cubic SrHfO3 (Pm-3m) / PBE0 / computed energy band gap: 6.11 eV; vs measured: band gap 6.1 eV (cubic perovskite)
Fe2CoZnC (P4/mmm, no. 123) / PBE / E_form: 0.00 eV atom⁻¹
Tl3MgOF5 (I4mm, no. 107) / r²SCAN / magnetization M: 0.00 μB per atom
Li3NiF5 (P1) / r²SCAN+U / magnetization M: 0.00 μB per atom